Calculated properties

crystal, system, theory, remark, result
bilayer of α-In2Se3-type Al2Te3 (fourfold side down) on α-In2Se3-type Al2Te3 (fourfold side up) in AcBbA CbBaC stacking, "atomic planes listed from the bottom, A/B/C for anions and a/b/c for cations", r²SCAN+rVV10, not checked against measurements, energy relative to AcBbA BaAcB stacking -1.85 meV per unit cell; interlayer distance between facing atomic planes 3.592 Å; interlayer shear mode of rigid layers 11.2 cm⁻¹; LB mode frequency (rigid-layer approximation) 19.3 cm⁻¹
bilayer of α-In2Se3-type Ga2Te3 (fourfold side down) on α-In2Se3-type Ga2Te3 (fourfold side up) in AcBbA AcCbA stacking, "atomic planes listed from the bottom, A/B/C for anions and a/b/c for cations", rev-vdW-DF2, "not checked against measurements; rough, as the gap is nearly or fully closed; a layer's own planes slip at some shifts, so it may keep its form only by symmetry; sensitive to the choice of valence shells", energy relative to AcBbA BaAcB stacking 89.77 meV per unit cell; interlayer distance between facing atomic planes 4.218 Å